With optB88-vdW//r²SCAN+rVV10, we obtain for the reaction O-[C4H12NSi]* + Hf(NEtMe)4 → O-Hf(NEtMe)3* + [C4H12NSi]NEtMe (Hf(NEtMe)4 = tetrakis(ethylmethylamido)hafnium) at a full inhibitor layer of bis(dimethylamino)dimethylsilane (bound by SiMe2(NMe2)2 + H* → SiC4H12N* + C2H7N; 2.1 per nm²), less one molecule per cell, on amorphous SiO2 surface with an OH density of 4.1 nm⁻² (1.45 nm² of surface per supercell) (remark: not checked against measurements; one patch of a glass that a learned potential made; the reference layer relaxed to a lower form; the slab has a lower form) a saddle-point energy relative to the isolated reactants of 0.73 eV, a ΔE‡ (from the adsorbed state) of 2.02 eV, an energy of the adsorbed products relative to the separated reactants of -0.98 eV and a reaction energy from the separated reactants to the separated products of -0.10 eV.
With PBEsol, we obtain for a lone Mo adatom on the Zr-alloyed Ru(0001) surface, with Zr in 25% of top-layer sites (remark: the same calculation in r2SCAN+rVV10 missed its lab check on metal adatoms; the added element's arrangement is assumed) an Eb of the adatom relative to the free atom (negative = bound) of -6.611 eV.